Calculated properties

The reaction O-SiCl3* + N2H4 → O-SiCl2(NHNH2)* + HCl (co-reactant's ligand exchange; following O-H* + SiCl4 → O-SiCl3* + HCl; the grafted Si is bonded to one O of the surface) on α-cristobalite SiO2(101) with 4.9 single silanols per nm² (1.63 nm² cell) was studied in transition-state theory on HSE06-D3(BJ)//r2SCAN+rVV10 with a ωB97M-V cluster correction (remark: r2SCAN+rVV10 missed its lab check on barriers; a lower path may exist; the products lie above the transition state), where its log10 k for the surface reaction of the adsorbed reactant (k in s⁻¹, 400 °C) equals 6.7.

Within transition-state theory on r2SCAN+rVV10, the reaction F* + H* → HF(g) (recombinative desorption) at neighbouring atoms of two dimers in one row (Ge-F and Ge-H) on otherwise H-covered Ge(001)-2×1 (2.56 nm² cell) (remark: this method missed its lab check on barriers; the products lie above the transition state) is found to have a lg(k/s⁻¹) at 300 °C of -2.9, a lg(k/s⁻¹) at 400 °C of -0.5 and a lg(k/s⁻¹) at 500 °C of 1.2.

The etch step *AsH2 + *AsH → *As + AsH3(g) (AsH3 forming from AsH2 and a neighbouring AsH; once the site has reacted with 3 HBr) on pristine GaAs(110) (1.35 nm² slab model) was studied in transition-state theory on RPBE//r2SCAN+rVV10 (remark: not checked against measurements; the initial surface may have a lower form; the products lie above the transition state), where its common logarithm of the barrier-crossing rate coefficient in s⁻¹ at 25 °C equals 3.5, its common logarithm of the barrier-crossing rate coefficient in s⁻¹ at 250 °C equals 7.3 and its common logarithm of the barrier-crossing rate coefficient in s⁻¹ at 600 °C equals 9.4.

The reaction CH3* → CH2* + H* (decomposition of an adsorbed fragment; the group's H moves to a surface As atom that is bonded to its site, and its C atom bonds to a surface In atom that is two bonds from its site) at two bonded surface atoms (In-CH3 and As-H) on otherwise bare InAs(110) (lateral cell area of 1.57 nm²) was studied in transition-state theory on r2SCAN+rVV10 (remark: this method missed its lab check on barriers), where its lg(k/s⁻¹) at 400 °C equals -10.7, its lg(k/s⁻¹) at 550 °C equals -6.4 and its lg(k/s⁻¹) at 700 °C equals -3.4.

Within transition-state theory on ωB97M-V//r2SCAN+rVV10 with a CCSD(T) cluster correction, the etch step (*N)2(*NH)SiF + HF(g) + NH3(g) → (*N)2SiF2···*NH2 + NH3(g) (HF adding across the Si-N back bond (to *NH), with NH3 as the proton's relay) on β-phase Si3N4(0001) with mixed surface termination, 6.0 OH plus 6.0 NH per nm² (A = 1.50 nm² per surface cell) (remark: r2SCAN+rVV10 missed its lab check on barriers; a lower path may exist; the surface is metastable, as it has a lower form) is found to have a log10 k (k in s⁻¹) at 25 °C, starting from the adsorbed state of -16.2, a log10 k (k in s⁻¹) at 250 °C, starting from the adsorbed state of -3.9 and a log10 k (k in s⁻¹) at 600 °C, starting from the adsorbed state of 2.7.

The reaction Ga(CH3)2* + H* → GaCH3* + CH4(g) (elimination from an adsorbed fragment; the group's CH3 leaves with the other site's H) at two bonded surface atoms (Ge-Ga(CH3)2 and Ge-H) on otherwise passivated Si(110):H surface (lateral cell size 1.25 nm²) was studied in transition-state theory on r2SCAN+rVV10 (remark: not checked against measurements), where its log₁₀[k(400 °C)/s⁻¹] for the barrier-crossing step equals -0.1, its log₁₀[k(600 °C)/s⁻¹] for the barrier-crossing step equals 2.9, its log₁₀[k(800 °C)/s⁻¹] for the barrier-crossing step equals 4.8 and its log₁₀[k(1000 °C)/s⁻¹] for the barrier-crossing step equals 6.1.

The reaction AlCl3 → AlCl2* + Cl* (dissociative adsorption) on bare TiN(100) (1.16 nm² cell) was studied in transition-state theory on RPBE//r2SCAN+rVV10 (remark: r2SCAN+rVV10 missed its lab check on barriers; its electronic state is in doubt), where its log10 k (s⁻¹) for barrier crossing from the adsorbed state, 100 °C equals -4.4, its log10 k (s⁻¹) for barrier crossing from the adsorbed state, 200 °C equals -0.8, its log10 k (s⁻¹) for barrier crossing from the adsorbed state, 300 °C equals 1.5 and its log10 k (s⁻¹) for barrier crossing from the adsorbed state, 400 °C equals 3.2.

The ligand transfer F* + AlCl(CH3)2 → CH3* + AlFCl(CH3), which hands CH3 to a top Ga atom (originally bonded to 3 N and 3 F) on GaN(0001) with three F for every four top Ga atoms (A = 1.40 nm² per surface cell) was studied in transition-state theory on RPBE//r2SCAN+rVV10 (remark: r2SCAN+rVV10 missed its lab check on barriers; a barrierless path may exist; a bond has opened before the start, over an unknown barrier; other bonds change too; the polar slab has an unscreened field; the products lie above the transition state), where its log10 k (k in s⁻¹) at 150 °C, starting from the adsorbed state equals 9.2, its log10 k (k in s⁻¹) at 250 °C, starting from the adsorbed state equals 9.8 and its log10 k (k in s⁻¹) at 350 °C, starting from the adsorbed state equals 10.3.

The reaction N-H* + N-Ti(NH2)3* → (N)2Ti(NH2)2* + NH3 (condensation; following N-H* + TiCl4 → N-TiCl3* + HCl and then N-TiCl3* + NH3 → N-TiCl2(NH2)* + HCl and then N-TiCl2(NH2)* + NH3 → N-TiCl(NH2)2* + HCl and then N-TiCl(NH2)2* + NH3 → N-Ti(NH2)3* + HCl; the grafted Ti is bonded to one NH and one NH2 of the surface) on AlN(10-10), with one NH2 on each top Al and one H on each top N (0.93 nm² cell) was studied in transition-state theory on HSE06-D3(BJ)//r2SCAN+rVV10 (remark: not checked against measurements; the products lie above the transition state), where its log₁₀[k(100 °C)/s⁻¹] for the barrier-crossing step equals 7.6, its log₁₀[k(200 °C)/s⁻¹] for the barrier-crossing step equals 8.5, its log₁₀[k(300 °C)/s⁻¹] for the barrier-crossing step equals 9.0 and its log₁₀[k(400 °C)/s⁻¹] for the barrier-crossing step equals 9.4.

Within transition-state theory on rev-vdW-DF2//r2SCAN+rVV10, the reaction O-H* + SiI4 → O-SiI3* + HI (first ligand exchange) on hydroxylated m-HfO2(-111) with 2.3 terminal and 2.3 bridging OH per nm² (lateral cell size 1.31 nm²) (remark: r2SCAN+rVV10 missed its lab check on barriers; a higher saddle may lie on the way; the reference surface relaxed to a lower form; the saddle may be that of another motion; the surface rearranged as it relaxed) is found to have a log k (k in s⁻¹) for crossing the barrier from an intermediate, 100 °C of 6.4, a log k (k in s⁻¹) for crossing the barrier from an intermediate, 200 °C of 7.8, a log k (k in s⁻¹) for crossing the barrier from an intermediate, 300 °C of 8.8 and a log k (k in s⁻¹) for crossing the barrier from an intermediate, 400 °C of 9.4.

The reaction OH* + N2H4 → NHNH2* + H2O (surface group's replacement) on hydroxylated hexagonal La2O3(0001), with 10.0 OH per nm² (1.20 nm² cell) was studied in transition-state theory on r2SCAN+rVV10 (remark: not checked against measurements; the barrier may be largely the molecule's release from another site; the products lie above the transition state; the saddle may be that of another motion), where its log10 k (s⁻¹) for barrier crossing from the adsorbed state, 300 °C equals 2.9 and its log10 k (s⁻¹) for barrier crossing from the adsorbed state, 400 °C equals 4.3.

Within transition-state theory on RPBE//r2SCAN+rVV10, the etch step *WF5 + *F → WF6(g) (the W is an adatom, and takes F from the terrace) on F-covered W(110) (0.9 F atoms per nm² on the terrace) (A = 1.13 nm² per surface cell) (remark: not checked against measurements; a higher saddle may lie on the way; its electronic state is in doubt; the initial surface has a lower form; the path was followed in a higher electronic state; the products lie above the transition state; the saddle may be that of another motion; this method's largest rise lies between other states) is found to have a log10[k(25 °C)/s⁻¹] for crossing the barrier of -13.9, a log10[k(250 °C)/s⁻¹] for crossing the barrier of -2.4 and a log10[k(600 °C)/s⁻¹] for crossing the barrier of 3.8.